compound & space group & method & result \\
\hline
hexagonal In₂CuMg₆ & P6̄2m, hexagonal & DFT (r2SCAN) & In NQCC (absolute value) 226 MHz; highest In NQR frequency 37.7 MHz \\
monoclinic Na₃VBO₇P & P2₁/m, monoclinic & r2SCAN+U & m_e* (DOS) 13 m_0; N_c at 300 K 1.2e+21 cm⁻³; energy of the next same-spin conduction band above the lowest conduction band 0.00 eV; exchange splitting between the conduction band minima of the two spin channels 1.21 eV; valence-band hole effective mass 10 m_0; hole DOS effective mass 7.4 m_0 \\